First-principles data

When the etch step (*Ge)3GeBr + Br(g) → (*Ge)2GeBr2 + *Ge• (Br• breaking the Ge-Ge back bond) on Ge(111) with every top Ge atom bearing a single H (surface area of 1.25 nm² per cell) is calculated with r2SCAN+rVV10 (remark: its electronic state is in doubt; the saddle covers only part of the step; the saddle may be that of another motion), the Ge-Br distance at the transition state (a bond that the reaction forms) is 2.94 Å, the Ge-Ge distance at the transition state (a bond that the reaction breaks) is 2.49 Å and the lower bound on the transition state's imaginary frequency is 46 cm-1.